With r2SCAN+rVV10, we obtain for the reaction [S]* + Mo(CO)6 → [S]Mo(CO)5* + CO at a full inhibitor layer of benzenethiol (bound by PhSH → C6H5* + S* + ½ H2; 2.0 per nm²) on clean Mo(110) surface (supercell area of 1.54 nm²) (remark: not checked against measurements) a ΔE$_{rxn}$ (separated reactants → adsorbed products) of -1.32 eV and a net reaction energy with reactants and products at infinite separation of 0.11 eV.